a-SiO2 at a surface coverage of 4.1 OH/nm², reaction (O)2Zr(C5H5)(NMe2)* + H2O → (O)2Zr(C5H5)(OH)* + HNMe2 (co-reactant's ligand exchange; following O-H* + ZrCp(NMe2)3 → O-Zr(C5H5)(NMe2)2* + HNMe2 and then O-H* + O-Zr(C5H5)(NMe2)2* → (O)2Zr(C5H5)(NMe2)* + HNMe2; the grafted Zr is bonded to two O of the surface), 1.45 nm² surface cell by transition-state theory on rev-vdW-DF2//r2SCAN+rVV10 (remark: r2SCAN+rVV10 missed its lab check on barriers; a higher saddle may lie on the way; one patch of a glass that a learned potential made; the reference surface relaxed to a lower form) => decadic logarithm of the unimolecular rate constant (s⁻¹) for reaction of the adsorbed complex at 300 °C 6.0, decadic logarithm of the unimolecular rate constant (s⁻¹) for reaction of the adsorbed complex at 400 °C 6.7
otherwise clean Si(001)-2×1, reaction SnH3* → SnH2* + H* (decomposition of an adsorbed fragment; the group's H moves to a surface Si atom that is three or more bonds from its site, and its Sn atom bonds to a surface Si atom that is two bonds from its site) at the two atoms of one dimer (Si-SnH3 and Si-H), 2.36 nm² cell by transition-state theory on rev-vdW-DF2//r2SCAN+rVV10 (remark: r2SCAN+rVV10 missed its lab check on barriers; a state with two lone dangling bonds may have a lower, spin-polarized form) => log10(k/s⁻¹) at 400 °C 11.1, log10(k/s⁻¹) at 600 °C 11.3, log10(k/s⁻¹) at 800 °C 11.4, log10(k/s⁻¹) at 1000 °C 11.5